compound; space group; theory; crystallographic density Dx [g/cm3]; mean NN distance [Å]; a-axis lattice constant [Å]; avg. NN distance at the Ag site (6 neighbors) [Å]
Ag4I3Cl; Pm-3m, cubic; DFT-PBE; 6.353; 3.025; 6.051; 3.025